Simulation summary

In substituting for Al in MoCuAl2 [P4/mmm] (6.25% In) was studied in LDA, where its electronic DOS in a window of about ±0.4 eV centered on the Fermi energy equals 0.576 states/eV per atom and its maximum local spin moment equals 0.000 μB.
Within r2SCAN+rVV10, NbMoSi [No. 62] is found to have an electronic DOS in a window of about ±0.4 eV centered on the Fermi energy of 0.636 states/eV per atom.
Sc$_{2}$IrBiO$_{8}$ [No. 65] was studied in PBEsol (remark: not the ground state; doubtful: the moment doesn't fit the electron count, so bands are partly filled on this k-mesh), where its electronic DOS in a window of about ±0.4 eV centered on the Fermi energy equals 0.264 states/eV per atom, its spin polarisation in the vicinity of the Fermi level equals -15.71 % and its maximum local spin moment equals 0.748 μB.
A neutral scandium vacancy (next to 2 As and 4 Te) in Sc$_{4}$AsTe$_{4}$ [No. 12] (27-atom cell) was studied in r²SCAN, where its electronic DOS in a window of about ±0.4 eV centered on the Fermi energy equals 0.099 states/eV per atom.
A neutral lanthanum vacancy (next to 3 Au, 2 Ir and 1 Pd) in La$_{8}$Ir$_{3}$PdAu$_{4}$ [No. 166] (32-atom cell) was studied in HSE06, where its electronic DOS in a window of about ±0.4 eV centered on the Fermi energy equals 0.531 states/eV per atom.
Within r²SCAN, germanium at the aluminum position (next to 1 N) in In$_{6}$Al$_{2}$N$_{5}$P$_{3}$ [No. 1] (1 in 4) is found to have an electronic DOS in a window of about ±0.4 eV centered on the Fermi energy of 0.088 states/eV per atom.
ordered Hf$_{0.375}$Zr$_{0.625}$N [No. 166] was studied in HSEsol, where its electronic DOS in a window of about ±0.4 eV centered on the Fermi energy equals 0.262 states/eV per atom.
CoNiSnSb [No. 51] was studied in r²SCAN, where its electronic DOS in a window of about ±0.4 eV centered on the Fermi energy equals 0.601 states/eV per atom, its G$_{H}$ equals 67.27 GPa, its VRH-averaged elastic modulus E equals 172.8 GPa, its VRH Poisson's ratio equals 0.284, its longitudinal acoustic velocity (polycrystalline average) equals 5.025 km s⁻¹ and its transverse wave speed c$_{T}$ in a polycrystalline solid equals 2.758 km s⁻¹.